Simulation summary

CrCuS4Sn (Imma) / r²SCAN / Cu–S nearest-neighbor distance 2.30 Å / Cr–S nearest-neighbor distance 2.43 Å / Sn–S nearest-neighbor distance 2.54 Å
GePd2SnTi2 (Pm) / r²SCAN / Ti–Pd nearest-neighbor distance 2.52 Å / Pd–Ge nearest-neighbor distance 2.56 Å / Pd–Sn nearest-neighbor distance 2.63 Å
NbCuGeSi (P4/nmm) / r²SCAN / Cu–Si nearest-neighbor distance 2.39 Å / nearest-neighbour Ge–Ge distance 2.57 Å / Nb–Si nearest-neighbor distance 2.69 Å
ScPdSi (P-62m) / r²SCAN / Pd–Si nearest-neighbor distance 2.52 Å / Sc–Si nearest-neighbor distance 2.78 Å
Cl8Cu2NaTe (P-1) / r2SCAN+rVV10 / Cu–Cl nearest-neighbor distance 2.22 Å / Te–Cl nearest-neighbor distance 2.51 Å / Na–Cl nearest-neighbor distance 2.72 Å
CPoSc2 (P6_3/mmc) / r²SCAN / Sc–C nearest-neighbor distance 2.38 Å / Sc–Po nearest-neighbor distance 3.06 Å
Cr4NbV3 (P4/mmm) / r²SCAN / V–Cr nearest-neighbor distance 2.57 Å / Nb–Cr nearest-neighbor distance 2.63 Å
NdBe13 (Fm-3c) / r²SCAN / nearest-neighbour Be–Be distance 2.15 Å / Nd–Be nearest-neighbor distance 3.04 Å
Ca4InSn2 (R-3m) / r²SCAN / Ca–Sn nearest-neighbor distance 3.24 Å / Ca–In nearest-neighbor distance 3.32 Å
YZr2Rh (P4mm) / r²SCAN / Zr–Rh nearest-neighbor distance 2.80 Å / Y–Rh nearest-neighbor distance 3.00 Å / nearest-neighbour Zr–Zr distance 3.14 Å
GaHfNi4 (F-43m) / r²SCAN / nearest-neighbour Ni–Ni distance 2.36 Å / Hf–Ni nearest-neighbor distance 2.78 Å / Ni–Ga nearest-neighbor distance 2.78 Å
bismuth metasilicate (Pnma) / r²SCAN / Si–O nearest-neighbor distance 1.62 Å / Bi–O nearest-neighbor distance 2.11 Å
GaNi4Sc (F-43m) / r²SCAN / nearest-neighbour Ni–Ni distance 2.35 Å / Ni–Ga nearest-neighbor distance 2.78 Å / Sc–Ni nearest-neighbor distance 2.78 Å
CdFe2I8 (C2/m) / r2SCAN+U+rVV10 / Fe–I nearest-neighbor distance 2.51 Å / Cd–I nearest-neighbor distance 2.98 Å
La10Sn3Bi3 (P-62m) / r²SCAN / La–Bi nearest-neighbor distance 3.29 Å / La–Sn nearest-neighbor distance 3.29 Å / nearest-neighbour La–La distance 3.35 Å
Ca3Ga8Pd3 (Immm) / r²SCAN / Pd–Ga nearest-neighbor distance 2.56 Å / Ca–Pd nearest-neighbor distance 3.07 Å / Ca–Ga nearest-neighbor distance 3.09 Å
Br4CsIn (Pnma) / r2SCAN+rVV10 / In–Br nearest-neighbor distance 2.51 Å / Cs–Br nearest-neighbor distance 3.64 Å
C15 LaNi2 / r²SCAN / nearest-neighbour Ni–Ni distance 2.58 Å / La–Ni nearest-neighbor distance 3.03 Å
CuZn8 (I4/mmm) / r²SCAN / nearest-neighbour Zn–Zn distance 2.65 Å / Cu–Zn nearest-neighbor distance 2.67 Å
AgCsMnSe2 (I-4m2) / r2SCAN+rVV10 / Ag–Se nearest-neighbor distance 2.64 Å / Mn–Se nearest-neighbor distance 2.64 Å / Cs–Se nearest-neighbor distance 3.71 Å
Nb2RhTa (P4_2/mmc) / r²SCAN / nearest-neighbour Nb–Nb distance 2.55 Å / nearest-neighbour Ta–Ta distance 2.59 Å / Nb–Rh nearest-neighbor distance 2.87 Å
AgRb2Sb (Cmcm) / r2SCAN+rVV10 / Ag–Sb nearest-neighbor distance 2.69 Å / nearest-neighbour Rb–Rb distance 3.70 Å
(NH4)3KCu2Cl8·4H2O (P-4) / r2SCAN+rVV10 / O–H nearest-neighbor distance 0.98 Å / N–H nearest-neighbor distance 1.03 Å / Cu–O nearest-neighbor distance 1.94 Å / H–Cl nearest-neighbor distance 2.11 Å / Cu–Cl nearest-neighbor distance 2.27 Å / K–Cl nearest-neighbor distance 3.27 Å
CdGaSm (P-62m) / r²SCAN / Cd–Ga nearest-neighbor distance 2.80 Å / Sm–Ga nearest-neighbor distance 3.09 Å
LaMgRu (C2/m) / r²SCAN / nearest-neighbour Ru–Ru distance 2.52 Å / La–Ru nearest-neighbor distance 2.53 Å / Mg–Ru nearest-neighbor distance 2.83 Å
MoCr3Pd12 (P4/mmm) / r²SCAN / Cr–Pd nearest-neighbor distance 2.73 Å / Mo–Pd nearest-neighbor distance 2.73 Å / nearest-neighbour Pd–Pd distance 2.73 Å
C10H13BrO2 (P2_1) / r2SCAN+rVV10 / C–H nearest-neighbor distance 1.09 Å / C–O nearest-neighbor distance 1.23 Å / nearest-neighbour C–C distance 1.35 Å / C–Br nearest-neighbor distance 1.97 Å
CN3Sn4Zr8 (P-3m1) / r²SCAN / Zr–N nearest-neighbor distance 2.29 Å / Zr–C nearest-neighbor distance 2.30 Å / Zr–Sn nearest-neighbor distance 3.08 Å
C7H14CdN2O11P2 (P-1) / r2SCAN+rVV10 / H–O nearest-neighbor distance 0.97 Å / N–H nearest-neighbor distance 1.03 Å / H–C nearest-neighbor distance 1.08 Å / C–O nearest-neighbor distance 1.26 Å / N–C nearest-neighbor distance 1.33 Å / nearest-neighbour C–C distance 1.37 Å
Mg8CuZn4 (I4/m) / r²SCAN / Cu–Zn nearest-neighbor distance 2.55 Å / Mg–Zn nearest-neighbor distance 2.80 Å
Na3O8P2Tl (C2/m) / r²SCAN / P–O nearest-neighbor distance 1.51 Å / Na–O nearest-neighbor distance 2.25 Å / Tl–O nearest-neighbor distance 2.25 Å
HfMo4Nb (Cmmm) / r²SCAN / nearest-neighbour Mo–Mo distance 2.69 Å / Hf–Mo nearest-neighbor distance 2.84 Å / Nb–Mo nearest-neighbor distance 2.84 Å